DFT results

Calculations on CdI2-type nickel ditelluride (-1% biaxial strain in the (0001) plane) with LDA yield a lowest zone-centre optic mode frequency (negative when imaginary) of 90.28 1/cm.

With CHGNet 0.3.0 (machine-learned potential), we obtain for cubic PTO (at 5 GPa) a lowest zone-centre optic mode frequency (negative when imaginary) of -195.3 1/cm.

Calculations on hexagonal cadmium telluride (at 1.5 GPa) with PBEsol yield an a-axis length of 4.539 Å, a c lattice constant of 7.452 Å, a ρ of 5.995 g/cm^3, a mean nearest-neighbor separation of 2.784 Å, a minimum first-shell coordination distance d_min of Cd of 2.784 Å and a distance from Cd to its farthest first-shell neighbor of 2.787 Å. Experimentally, CdTe (wurtzite, P63mc) at ambient pressure has a = 4.6, c = 7.5 Å and a density of 5.9 g/cm³ (300 K).

With GFN1-xTB (tight binding), we obtain for In4GaAlN6 (Cm) (+1% uniaxial strain along [001]) an average volume per atom of 15.6 Å3/atom.

With PBEsol, we obtain for SnTiO2Te (Pmm2) (at 5 GPa) a computed VBM–CBM gap of 0.00 eV.

Calculations on ScInN2 (P2/m) with PET-OMAD-S (machine-learned potential) yield a ΔE_f of -0.93 eV/atom.

With rev-vdW-DF2, we obtain for MnHfO2Br2 (Pmm2) (remark: doubtful) a m_h* (harmonic average over directions) of 1.691 mₑ.

Calculations on CaCuOS (Pmmm) (at 3 GPa) with PBE yield a mean magnitude of the group velocity on the Fermi surface of 6.011 10⁵ m/s.

With PBE, we obtain for Sr2TiCoO6 (P4/mmm) (remark: doubtful: it includes the strain energy of another functional's geometry) a ΔE_f of -2.42 eV/atom.

Calculations on SrAl2PbO6 (R32) with PBE yield a ρ of 6.691 g/cm^3, a mean nearest-neighbor separation of 2.004 Å, an a-axis length of 5.374 Å, a c lattice constant of 13.24 Å and an average distance from the Pb site to its 3 nearest neighbors of 2.201 Å.

Calculations on W2Mo2S3Se5 (Pm) (-2.4% biaxial strain in the (001) plane) with PBE+D3(BJ) yield a m_h* (harmonic average over directions) of 1.051 mₑ, a strain energy of 17.91 meV per atom and an average in-plane normal stress (+ tensile, − compressive) of -6.481 GPa.

Calculations on ReWMo2O12 (Imm2) with PBEsol yield a density of electronic states g(E) within roughly 0.4 eV on either side of the Fermi level of 0.133 states/eV per atom.

With PBEsol, we obtain for YSc2InN4 (I-4m2) (-2% uniaxial strain along [001]) a strain energy of 4.920 meV per atom and a σ_uniaxial (tensile > 0) of -6.427 GPa.

Calculations on NbWMoSi6 (Fmm2) with MACE-MPA-0 (machine-learned potential) (remark: without LO-TO splitting) yield a maximum zone-center phonon frequency (no LO-TO splitting) of 409 1/cm.

With MACE-MPA-0 (machine-learned potential), we obtain for Ge4S7Se (R3m) a lowest zone-centre optic mode frequency (negative when imaginary) of 82.32 1/cm.

With PBE, we obtain for MgCd2ZnSe4 (Pmmm) (at 3 GPa) an average volume per atom of 21.1 Å3/atom.

With PBE, we obtain for GaAlPSb (P3m1) a θ_D^el of 334.2 K.

With r2SCAN, we obtain for Sn3GeO8 (Immm) (+0.5% biaxial strain in the (100) plane) an a-axis length of 6.233 Å, a lattice parameter b of 6.653 Å, a c lattice constant of 6.666 Å, a ρ of 6.689 g/cm^3, a mean nearest-neighbor separation of 1.969 Å and a minimum first-shell coordination distance d_min of Ge of 1.913 Å.

Calculations on yttrium niobate (P2/c) (+2% biaxial strain in the (010) plane) with GW (G0W0 from PBE) yield a computed lowest direct bandgap of 5.396 eV. Experiment gives unstrained YNbO4 (C2/c) a band gap of 4.1 eV.

Calculations on Al3GaN4 (Pm-3m) with PBEsol yield a lowest zone-centre optic mode frequency (negative when imaginary) of 226.6 1/cm.

Calculations on LAO (P3m1) with SevenNet-0+D3(BJ) (machine-learned potential) (remark: without LO-TO splitting) yield a maximum zone-center phonon frequency (no LO-TO splitting) of 725 1/cm.

With PET-MAD-S 1.6 (machine-learned potential), we obtain for zirconium titanate (Pmn2_1) (+2% biaxial strain in the (001) plane) an average volume per atom of 19.0 Å3/atom.

Calculations on Sc4AlN5 (R-3m) (-2.4% biaxial strain in the (0001) plane) with PBEsol yield a strain energy of 21.07 meV per atom and an average in-plane normal stress (+ tensile, − compressive) of -13.68 GPa.

Calculations on AlB7N8 (Fmm2) (at 1 GPa) with GFN1-xTB (tight binding) (remark: doubtful) yield an average electron effective mass of 1.27 mₑ.

Calculations on WHf3O8 (P2/m) with PBEsol yield an average volume per atom of 12.1 Å3/atom.

Calculations on a sheet of WS2 with rev-vdW-DF2 yield an EA of 4.01 eV.

With PBEsol, we obtain for rutile vanadium dioxide (+1% biaxial strain in the (001) plane) a (001) out-of-plane strain of -0.712 %.

Calculations on CoNiO2 (P2/m) (+0.8% biaxial strain in the (100) plane) with AM05 yield a largest local spin magnetic moment μ_spin of 2.397 μ_B.

Calculations on HfTiO2S2 (Cmmm) (at 12 GPa) with PBE+U yield a computed VBM–CBM gap of 0.00 eV.

Calculations on LiMgIn2 (F-43m) (at 6 GPa) with PBEsol yield a density of electronic states g(E) within roughly 0.2 eV on either side of the Fermi level of 0.461 states/eV per atom and a mean magnitude of the group velocity on the Fermi surface of 8.920 10⁵ m/s.

Calculations on Ni2CuSn (P3m1) (-4.5% biaxial strain in the (0001) plane) with PBE yield a density of electronic states g(E) within roughly 0.4 eV on either side of the Fermi level of 0.571 states/eV per atom, a strain energy of 52.68 meV per atom and an average in-plane normal stress (+ tensile, − compressive) of -13.56 GPa.

With PBE, we obtain for InCuSc2O4 (P-6m2) a lowest zone-centre optic mode frequency (negative when imaginary) of 37.82 1/cm.